{"compound": "a single Mo adatom on Ag(110)", "method": "r2SCAN+rVV10", "distance to the nearest Ag atom (at the easiest hop's saddle) [Å]": 2.77, "height above the clean surface's outermost atom (at the easiest hop's saddle) [Å]": 1.12, "Bader charge (at the easiest hop's saddle) [e]": 0.43, "magnitude of its Hirshfeld spin moment (at the easiest hop's saddle) [μB]": 4.17}
{"compound": "amorphous InGaZnO4 with a low mass density of 4.75 g cm⁻³", "system": "O atom (bonded to 1 Ga and 2 Zn; 2.74 Å from the defect) at an O vacancy (charge +2; the missing O was bonded to 1 In, 1 Ga and 1 Zn; nearest metals Zn at 2.0 Å, In at 2.3 Å, Ga at 2.9 Å, Zn at 3.2 Å and Ga at 3.3 Å)", "method": "LAK on r2SCAN geometries", "remark": "such values missed their lab check; a learned potential made the glass", "quadrupole coupling C_Q of ¹⁷O [MHz]": 4.93}
{"compound": "bixbyite indium oxide", "space_group": "Ia-3, #206", "system": "indium monovacancy neighboring a fluorine-on-oxygen substitution (VIn–FO), charge -2, on the In site with 6 O at 2.18 Å, atom: In with 5 O at 2.10 to 2.24 Å and 1 F at 2.21 Å, 2.2 Å from the defect", "method": "PBEsol ΔSCF on r2SCAN geometries", "remark": "such values missed their lab check, which had only other elements", "core-level In 3d binding-energy shift (relative to the same site in the perfect crystal) [eV]": -0.51, "core-level In 3d binding-energy shift (relative to the mean over In's sites in the perfect crystal) [eV]": -0.50}
{"compound": "the reaction CHC* → C2* + H* on Si-terminated NbSi2(10-12)", "method": "rev-vdW-DF2", "C-H distance in the transition state (breaking bond) [Å]": 1.58, "magnitude of the transition state's imaginary frequency (rigid slab) [cm-1]": 1058, "net Bader charge on the adsorbate in the transition state [e]": -2.48, "zero-point correction to the forward barrier [eV]": -0.19}
{"compound": "gaseous SiCl3(NMe2)", "system": "name: trichloro(dimethylamino)silane", "method": "B2GP-PLYP-D3(BJ)//ωB97X-D3(BJ)", "remark": "not checked against measurements", "vertical ionization energy [eV]": 9.20, "adiabatic ionization energy [eV]": 8.56, "adiabatic electron affinity [eV]": 0.15, "anion vertical detachment energy [eV]": 2.34}
{"compound": "bare Ir(111)", "system": "O atom (in CO; bonded to C) of the adsorbed product of the step CoCp(CO)2 → Co(C5H5)(CO)* + CO*, coverage 0.98 per nm²", "method": "r2SCAN+rVV10", "remark": "the product may have lower forms", "bond length O-C [Å]": 1.19, "height above the adsorbate-free surface's top heavy atom [Å]": 2.6}
{"compound": "gas-phase dissociative electron attachment e⁻ + VMe4 → VMe3 + CH3⁻", "method": "r2SCAN-D4//ωB97X-D3(BJ)", "remark": "not checked against measurements", "thermochemical threshold energy at 0 K [eV]": 2.47}
{"compound": "Σ37 (750)[001] symmetric tilt grain boundary in bcc Nb", "method": "RPBE", "remark": "not checked against measurements", "work of separation [J/m²]": 3.28}